[rev-vdW-DF2] W(CH3NCH2) adsorbed on W(110): r_max(C–N), adsorbate-internal bonds = 1.47 Å
[rev-vdW-DF2] Ta(CH3C(CH2)(CH3)N)(N(CH3)2)3 adsorbed on Si-terminated TaSi2(10-12): r_max(C–N), adsorbate-internal bonds = 1.49 Å
[rev-vdW-DF2] Al(N(CH3)2)2(iPr-amd) adsorbed on Al/Co-terminated CoAl(110), iPr-amd: N,N'-diisopropylacetamidinate: r_max(C–N), adsorbate-internal bonds = 1.48 Å
[rev-vdW-DF2] Co(CH3NC(CH3)NCH2) adsorbed on Co/Si-terminated CoSi2(110): r_max(C–N), adsorbate-internal bonds = 1.47 Å, C-C bond length of the adsorbed species = 1.49 Å
[rev-vdW-DF2] Ni(CH3NC(CH3)NCH2)(Me-amd) adsorbed on Ni-terminated δ-Ni2Si(100) (axes b < a < c), Me-amd: N,N'-dimethylacetamidinate: r_max(C–N), adsorbate-internal bonds = 1.47 Å, longest carbon-carbon bond length in the adsorbate = 1.52 Å
[rev-vdW-DF2] Cu(dmap)2 adsorbed on Al-terminated θ-CuAl2(001) precovered with 1.1 dmap per nm², 1.83 nm² cell, dmap: 1-dimethylamino-2-propoxide (remark: the surface itself rearranges): r_max(C–N), adsorbate-internal bonds = 1.49 Å, Cu–N bond distance in the adsorbate = 2.12 Å
[rev-vdW-DF2] Al(CH3CH(CH2)CH3)(Me-amd) adsorbed on Al/Ni-terminated NiAl(110), Me-amd: N,N'-dimethylacetamidinate: r_max(C–N), adsorbate-internal bonds = 1.47 Å
[rev-vdW-DF2] Zr(CH3NCH2)(N(CH3)2)3 adsorbed on Si-terminated ZrSi2(021) (axes c < a < b): r_max(C–N), adsorbate-internal bonds = 1.48 Å
[rev-vdW-DF2] CH3NCH adsorbed on the Al-terminated (110) surface of γ-TiAl: r_max(C–N), adsorbate-internal bonds = 1.47 Å
[rev-vdW-DF2] AlH(dmap) adsorbed on Cu(111), dmap: 1-dimethylamino-2-propoxide: r_max(C–N), adsorbate-internal bonds = 1.49 Å, Al–H bond distance in the adsorbate = 1.80 Å
[rev-vdW-DF2] Ti(cyclo[CCHCHCHCH])(N(CH3)2)3 adsorbed on Si-terminated TiSi(210) (axes b < c < a): r_max(C–N), adsorbate-internal bonds = 1.48 Å, Ti–C bond distance in the adsorbate = 2.27 Å, longest carbon-carbon bond length in the adsorbate = 1.46 Å
[rev-vdW-DF2] (CH3)2NNH2 on the (111) surface of rhodium precovered with 7.9 NH species per nm², 1.01 nm² cell: r_max(C–N), adsorbate-internal bonds = 1.46 Å, N-N bond length of the adsorbed species = 1.43 Å
[rev-vdW-DF2] Ti(CH3NCH2)(N(CH3)2)Cl2 on Al-terminated Al3Ti(110): r_max(C–N), adsorbate-internal bonds = 1.50 Å, r_max(Ti–Cl), adsorbate-internal bonds = 2.40 Å
[rev-vdW-DF2] Nb(CH3NCH2)(N(CH3)2) on the Si-terminated NbSi2(10-12) surface: r_max(C–N), adsorbate-internal bonds = 1.49 Å